Calculated properties

| Formula | Space group | Method | Result |
|---|---|---|---|
| Mg2ZnGa5 | Pbam | r2SCAN | C11 83.6 GPa; C12 56.0 GPa; C13 41.8 GPa; C22 84.8 GPa; C23 43.1 GPa; C33 95.2 GPa |
| C20H26O16Zn2 | P-1, #2 | r²SCAN+rVV10 | C24 12.3 GPa; C25 6.2 GPa; C26 26.2 GPa; C34 13.2 GPa; C35 9.3 GPa; C36 10.0 GPa |
| lanthanum gadolinium oxide La13Gd3O24 | P1, #1 | r2SCAN | C11 189 GPa; C12 88.7 GPa; C13 88.5 GPa; C22 184 GPa; C23 94.5 GPa; C33 187 GPa |
| intermetallic Ba2Ga3Sn | Pmm2, #25 | r2SCAN | C11 101 GPa; C12 15.8 GPa; C13 21.6 GPa; C22 73.5 GPa; C23 16.2 GPa; C33 100 GPa |
| Sr2Ca3Sb4 | P21/c | r²SCAN+rVV10 | C11 65.5 GPa; C12 20.8 GPa; C13 22.3 GPa; C22 74.4 GPa; C23 29.0 GPa; C33 81.8 GPa |
| cesium cobalt oxide Cs2CoO3 | Cmce, #64 | r²SCAN+U | C11 94.0 GPa; C12 16.4 GPa; C13 19.1 GPa; C22 45.4 GPa; C23 18.3 GPa; C33 48.5 GPa |
| intermetallic HfZrTi | P63/mmc, #194 | r2SCAN | C11 163 GPa; C12 51.2 GPa; C13 51.4 GPa; C33 237 GPa; C44 56.4 GPa |
| LaYPdAu | Amm2 | r2SCAN | C44 18.6 GPa; C55 31.1 GPa; C66 29.1 GPa |